Simulation summary

| compound | space group | case | functional | result |
|---|---|---|---|---|
| TiRu2Ge | Fm-3m | +3.6% shear strain between [110] and [001] | PET-MAD-S 1.6 (machine-learned potential) | lowest optical-branch frequency at the BZ center (negative for an imaginary mode) 181.2 cm⁻¹ |
| AsOF | Pna21 | - | HSE06+D3(BJ) | lowest optical-branch frequency at the BZ center (negative for an imaginary mode) 49.91 cm⁻¹ |
| GaPbIO6 | P312 | - | MACE-MPA-0 (machine-learned potential) | lowest optical-branch frequency at the BZ center (negative for an imaginary mode) 75.83 cm⁻¹ |
| MgNbGa2 | P4/mmm | on the lattice of MgZrGa2 | DFT-r2SCAN | lowest optical-branch frequency at the BZ center (negative for an imaginary mode) 126.6 cm⁻¹ |
| Cd2Sn2AsBiSb2 | C2 | - | PET-MAD-S 1.6 (machine-learned potential) | lowest optical-branch frequency at the BZ center (negative for an imaginary mode) 35.15 cm⁻¹ |
| ZnRa2TeO6 | Fm-3m | - | DFT-HSE06 | lowest optical-branch frequency at the BZ center (negative for an imaginary mode) 101.0 cm⁻¹ |
| BaCaF2 | R-3m | +0.8% uniaxial strain along [11-20] | DFT-r2SCAN | lowest optical-branch frequency at the BZ center (negative for an imaginary mode) 108.7 cm⁻¹ |
| ordered HfS1.25Te0.75 | Pm | [100] axis strained uniaxially by -0.8% | rVV10 | lowest optical-branch frequency at the BZ center (negative for an imaginary mode) 18.47 cm⁻¹ |
| SnCuRh2 | P4/mmm | - | DFT-HSE06 | lowest optical-branch frequency at the BZ center (negative for an imaginary mode) 82.16 cm⁻¹ |
| Li2SnF6 | P-31m | on the lattice of Li2PbF6 | DFT-r2SCAN | lowest optical-branch frequency at the BZ center (negative for an imaginary mode) 164.1 cm⁻¹; orientationally averaged electronic relative permittivity ε_r,∞ 2.136; directionally averaged long-wavelength refractive index 1.461; linear birefringence (e-ray index minus o-ray index) 0.007 |
| Ti3C2N | P-3m1 | +2.4% uniaxial strain along [1-100] | DFT-r2SCAN | lowest optical-branch frequency at the BZ center (negative for an imaginary mode) 171.5 cm⁻¹ |
| Li2Te | P6_3/mmc | - | PET-OMAD-S (machine-learned potential) | lowest optical-branch frequency at the BZ center (negative for an imaginary mode) 61.21 cm⁻¹ |
| Sc3Ag2LiO6 | C2/m | - | MACE-MPA-0 (machine-learned potential) | lowest optical-branch frequency at the BZ center (negative for an imaginary mode) 60.20 cm⁻¹ |
| Sc2AsTe | R-3m | - | PET-MAD-S 1.6 (machine-learned potential) | lowest optical-branch frequency at the BZ center (negative for an imaginary mode) 112.6 cm⁻¹ |
| GaCdPdBa | R3m | [0001] axis strained uniaxially by -2% | DFT-r2SCAN | lowest optical-branch frequency at the BZ center (negative for an imaginary mode) 64.58 cm⁻¹ |
| PdLaGe2Si | I4mm | - | PET-MAD-S 1.6 (machine-learned potential) | lowest optical-branch frequency at the BZ center (negative for an imaginary mode) 90.44 cm⁻¹ |